Calculated properties

Formula  System  Method  Remark  Initial-state O 1s binding-energy shift (relative to its element's mean in the defect-free film) [eV]  Initial-state O 1s binding-energy shift (relative to the same atom without the defect) [eV]
In-Ga-Zn oxide (amorphous, 1:3:6 metal atomic ratio)  O atom (bonded to 3 Zn; to 4 Zn without the defect; 3.87 Å from the defect) at interstitial H (charge -1; as a hydroxyl; nearest metals Ga at 2.3 Å, Zn at 2.4 Å, Zn at 2.5 Å, Zn at 2.6 Å and Zn at 2.6 Å)  r2SCAN meta-GGA  not checked against measurements; a learned potential made the glass; metals trap two of the electrons, and in HSE06 such forms are almost never as stable as charge +1; includes a lasting rearrangement of the glass; without the cell's charged background, about 0.2 eV higher per unit of positive charge; with the core hole its sign may differ  -0.13  0.02
amorphous InGaZnO4 (a-InGaZnO4)  O atom (bonded to 1 In, 1 Ga and 1 Zn; 2.80 Å from the defect) at an O vacancy (charge 0; the missing O was bonded to 1 In, 1 Ga and 2 Zn; nearest metals In at 1.7 Å, Zn at 1.9 Å, Zn at 2.1 Å, Ga at 2.6 Å and In at 3.3 Å)  r2SCAN meta-GGA  not checked against measurements; a learned potential made the glass; with the core hole its sign may differ  0.23  0.23
amorphous In-Ga oxide (In:Ga = 1:2)  O atom (bonded to 2 In and 1 Ga; to 2 In and 2 Ga without the defect; 2.25 Å from the defect) at an O vacancy (charge 0; the missing O was bonded to 1 In and 2 Ga; nearest metals Ga at 1.6 Å, Ga at 1.8 Å, In at 2.2 Å, Ga at 3.2 Å and Ga at 3.5 Å)  r2SCAN meta-GGA  not checked against measurements; a learned potential made the glass; with the core hole its sign may differ  -0.02  0.38
amorphous InZnO_x (In/Zn = 1/1)  O atom (bonded to 3 In and 1 Zn; to 2 In and 1 Zn without the defect; 3.59 Å from the defect) at an O vacancy (charge 0; the missing O was bonded to 3 In and 1 Zn; nearest metals In at 2.0 Å, In at 2.4 Å, Zn at 2.6 Å, In at 2.8 Å and Zn at 3.4 Å)  r2SCAN meta-GGA  not checked against measurements; a learned potential made the glass; with the core hole its sign may differ  -0.21  -0.03
amorphous In2O3 (a-In2O3)  O atom (bonded to 4 In; 3.10 Å from the defect) at interstitial H (charge -1; as a hydroxyl; nearest metals In at 2.6 Å, In at 2.7 Å, In at 2.7 Å, In at 2.8 Å and In at 2.9 Å)  r2SCAN meta-GGA  not checked against measurements; a learned potential made the glass; it may ionize in a larger cell; metals trap two of the electrons, and in HSE06 such forms are almost never as stable as charge +1; without the cell's charged background, about 0.2 eV higher per unit of positive charge; with the core hole its sign may differ  -0.31  -0.07
amorphous Ga2O3  O atom (bonded to 3 Ga; 2.67 Å from the defect) at an O vacancy holding one H (charge +1; as H on metal; the missing O was bonded to 3 Ga; nearest metals Ga at 1.7 Å, Ga at 1.9 Å, Ga at 2.5 Å, Ga at 3.1 Å and Ga at 3.5 Å)  r2SCAN meta-GGA  not checked against measurements; a learned potential made the glass; without the cell's charged background, about 0.2 eV higher per unit of positive charge; with the core hole its sign may differ  0.74  0.40
In-Ga-Zn oxide (amorphous, 5:1:3 metal atomic ratio)  O atom (bonded to 3 In and 1 Ga; 2.50 Å from the defect) at interstitial H (charge -1; as H on metal; nearest metals In at 1.9 Å, In at 2.1 Å, Ga at 2.2 Å, Zn at 3.0 Å and Zn at 3.1 Å)  r2SCAN meta-GGA  not checked against measurements; a learned potential made the glass; usually not the lowest form at this charge; without the cell's charged background, about 0.2 eV higher per unit of positive charge; with the core hole its sign may differ  0.32  -0.19
In-Ga-Zn oxide (amorphous, 2:3:1 metal atomic ratio)  O atom (neighbours Ga at 1.89 Å (which has 5 O), Ga at 1.89 Å (5 O), In at 2.21 Å (6 O); 2.42 Å from the defect) at interstitial H (charge -1; as H on metal; nearest metals Zn at 1.6 Å, Ga at 1.9 Å, Zn at 2.3 Å, Ga at 2.8 Å and Ga at 3.0 Å)  r2SCAN meta-GGA  not checked against measurements; a learned potential made the glass; usually not the lowest form at this charge; without the cell's charged background, about 0.2 eV higher per unit of positive charge; with the core hole its sign may differ  -0.62  -1.01